| crystal | symmetry | lab value | method | bulk modulus [GPa] |
|---|---|---|---|---|
| La3Te3S | R3c | - | r²SCAN+rVV10 | 57 |
| La4HfIr3O14 | R-3m | - | DFT-r2SCAN | 192 |
| RbBaCaH3S | P4/nmm | - | DFT-r2SCAN | 28 |
| Ag7Au8As | I4/mmm | - | DFT-r2SCAN | 125 |
| Pt9As6Te2 | Fm-3m | - | r²SCAN+rVV10 | 122 |
| Y2Th4SnSe12 | P-1 | - | r²SCAN+rVV10 | 74 |
| Be3WN4 | P63mc | - | r²SCAN+rVV10 | 199 |
| Hf2Ti7VN10 | Pm | - | DFT-r2SCAN | 278 |
| Ba2Sc2(B2O5)(BO3)2 | C2/c | - | DFT-r2SCAN | 101 |
| HfMnGe | Pnma | - | DFT-r2SCAN | 129 |
| Os2GeSi | P21 | - | DFT-r2SCAN | 209 |
| Al10Si2O19 | Pm | Al5SiO9.5 (alloy, mullite, Pbam): bulk modulus = 171 GPa (single crystal, 298 K, derived from single-crystal elastic constants, Brillouin spectroscopy) | DFT-r2SCAN | 125 |
| W2Ge | P4/nmm | - | DFT-r2SCAN | 244 |
| Rb2Ti2Nb5O10 | I4/mmm | - | DFT-r2SCAN | 114 |
| NiV2O6 | C2/m | - | r²SCAN+U | 64 |
| PbLa2TeO8 | P-1 | - | DFT-r2SCAN | 131 |
| LiPaO3 | Cmcm | - | r²SCAN+rVV10 | 142 |
| LaTcRuSi2 | I-4m2 | - | DFT-r2SCAN | 113 |
| TiTaSb3S4 | P1 | - | r²SCAN+D4 | 34 |
| Mn7Ni2Al7 | P4/mmm | - | DFT-r2SCAN | 97 |
| Nb5Pb2Te2 | Cmmm | - | r²SCAN+rVV10 | 62 |
| Ca7Mn8BTe8O48 | P1 | - | r²SCAN+U | 101 |
| KTlBa5Nb8O26 | Cm | - | DFT-r2SCAN | 62 |
| NbSiAs | P4/nmm | - | DFT-r2SCAN | 160 |
| Mg24HgZn7O32 | Pm-3m | - | DFT-r2SCAN | 170 |
| Hf2ON2 | C2/c | - | DFT-r2SCAN | 227 |
| Cs2Ag2SnTe2S2 | C2/c | - | r²SCAN+rVV10 | 25 |
| Ba2Ag4Se5 | C2/m | - | r²SCAN+rVV10 | 48 |
| K2Si2O5 | P21/c | - | DFT-r2SCAN | 42 |
| Li2BeNb2O5 | R3m | - | DFT-r2SCAN | 172 |
| KZr2N3 | I4/mmm | - | DFT-PBEsol | 152 |
| Cs2Zr9Ru12Al5As2 | P-4m2 | - | DFT-r2SCAN | 47 |